bare α-Al2O3(0001), Hf atom (in C9H24HfN3; bonded to 3 N, and to 3 O of the surface) of the adsorbed product of the step Hf(NEtMe)4 → Hf(NEtMe)3* + NEtMe*, coverage 0.73 per nm² / r2SCAN on r2SCAN+rVV10 geometries (remark: the product may have lower forms; less sure, as electrons probably drifted into a level that the hole pulls down) / Bader charge on Hf in the core-hole state, including the charge of the hole: 2.53 e / adsorbate Bader electron gain in the core-hole state (overstates charge transfer): 0.35
strained Si$_{0.75}$Ge$_{0.25}$(001)-(2×1):H, lattice-matched in plane to Si (strain −1.0%), reaction Si3H8(g) + H* → SiH3* + Si2H6(g) (exchange with a surface group; the molecule's Si atom gives one of its own H atoms to the leaving group, and takes the surface's) at a surface Si atom, 2.36 nm² supercell / transition-state theory on ωB97M-V//r2SCAN+rVV10 (remark: not checked against measurements; one random arrangement of the alloy) / common logarithm of the barrier-crossing frequency per free site, in s⁻¹, from the gas at 1 Torr and 400 °C: -9.5 / common logarithm of the barrier-crossing frequency per free site, in s⁻¹, from the gas at 1 Torr and 600 °C: -6.9 / common logarithm of the barrier-crossing frequency per free site, in s⁻¹, from the gas at 1 Torr and 800 °C: -5.2 / common logarithm of the barrier-crossing frequency per free site, in s⁻¹, from the gas at 1 Torr and 1000 °C: -4.0 / log10 k (s⁻¹) for barrier crossing from the adsorbed state, 400 °C: -1.8 / log10 k (s⁻¹) for barrier crossing from the adsorbed state, 600 °C: 1.6
layered hexagonal (held flat) AlN with Sc on 25% of the cation sites, with the dopants filling adjacent basal planes in turn, stress-free, Al36Sc12N48 cell / HSE06 on r2SCAN+rVV10 geometries (remark: not checked against measurements) / E$_{VBM}$ − E$_{VBM}$(wurtzite), aligned at the anions: 0.97 eV / CBM relative to wurtzite CBM (aligned at the anions): 0.61 eV
non-crystalline SiC hydrogenated to 42 at.% H (cell formula Si$_{40}$C$_{44}$H$_{60}$), reaction Si-H + HF → Si-F + H2 of one molecule with one Si-H bond, at one 1.51 Å bond picked as typical, with the attacked Si bonded to 1 H and 3 C, and the leaving H to 1 Si, at the transition state / r2SCAN+rVV10 (remark: the glass is a bond-switching model) / partial charge of the attacked silicon from Bader analysis: 2.77 e / Bader charge on the leaving H atom: -0.48 e / AIM charge on the fluorine atom from the reactant molecule: -0.76 e / q$_{Bader}$(transferred H): 0.43 e
amorphous 10:1:1 indium-gallium-zinc oxide, O atom (bonded to 2 In and 2 Zn at 1.92 to 2.43 Å), pristine structure from quench run 2 / r2SCAN with semicore states (remark: such values missed their lab check; a learned potential made the glass) / ¹⁷O NMR quadrupolar coupling parameter C_Q: 2.99 MHz
Ru(0001) (clean surface), reaction Ru(dmbd)(CO)3 → Ru(dmbd)(CO)2* + CO* (Ru(dmbd)(CO)3 = tricarbonyl(2,3-dimethylbutadiene)ruthenium) at a full inhibitor layer of pyridine (bound by pyridine → pyridine*; 2.5 per nm²), surface cell area 1.57 nm² / r2SCAN+rVV10 (remark: not checked against measurements; other bonds change too; the inhibitors move aside, over an unknown barrier; the top may be a constrained point on the way into the layer) / ΔE‡ relative to the separated reactants: 1.14 eV
zinc-blende SiGe (F-43m), C on Si's site next to a vacancy of Si, an ordered alloy, net spin 0 μB at charge 0 and 1 μB at charge -1 / HISS (remark: the same atoms are lower as another defect; the spin is unsure; from an extrapolated curve; such barriers missed their lab check, and real ones can be far lower) / classical activation energy for electron capture at charge 0, from the CC diagram: 0.98 eV
prereaction complex for gas-phase formation of Cu(NH$_2$NH) and HCl from CuCl and N$_2$H$_4$ by protonolysis, multiplicity = 1 / ωB97X-D3(BJ) / S − ΣS(free reactants) at 298 K, 1 bar: -135.5 J/(mol K) / Hirshfeld fragment charge (first reactant): -0.22 e